Simulation summary

Compound	Space group	Case	Theory	Remark	Result
low quartz (silicon dioxide)	-	Se_O center, charge -1, spin 1/2, about C1 symmetry, nucleus: O with 2 Si at 1.60 to 1.61 Å, 3.47 Å from the atom with the most spin	DD-PBE0 on HSE06 geometries	this charge is never the stable one	a_iso(¹⁷O) -10.1 MHz; anisotropic ¹⁷O hyperfine coupling constant b (A∥ = a + 2b) -0.89 MHz; e²qQ/h for ¹⁷O -5.48 MHz; net spin within the atom's Voronoi cell 0.022 electrons
monoclinic hafnia	No. 14	Co_Hf center, charge -2, spin 3/2, about C1 symmetry, nucleus: O with 2 Hf at 1.97 to 2.06 Å and 1 Co at 2.06 Å, 2.06 Å from the atom with the most spin	DFT-HSE06	-	a_iso(¹⁷O) -12.9 MHz; anisotropic ¹⁷O hyperfine coupling constant b (A∥ = a + 2b) -2.40 MHz; e²qQ/h for ¹⁷O 0.58 MHz; ηQ 0.63; net spin within the atom's Voronoi cell 0.041 electrons; s-orbital spin population in the atom's PAW sphere 0.004 electrons